Calculated properties

When B$_{3}$InSb$_{3}$As [Pmm2, orthorhombic] is calculated with r2SCAN, the near-Fermi-level density of states (DOS, window half-width ≈ 0.4 eV) is 0.147 states/eV per atom.
When Si substituting for Sn (site 1 of 2) in SnGe [P-4m2] (1 in 16) is calculated with LAK, the near-Fermi-level density of states (DOS, window half-width ≈ 0.4 eV) is 0.066 states/eV per atom.
We ran LDA on Cu$_{4}$La$_{2}$Ge$_{3}$As [P4mm, tetragonal] and found that its near-Fermi-level density of states (DOS, window half-width ≈ 0.4 eV) is 0.248 states/eV per atom.
We ran TM on Al$_{3}$PdAg [P3m1, trigonal] and found that its near-Fermi-level density of states (DOS, window half-width ≈ 0.4 eV) is 0.206 states/eV per atom.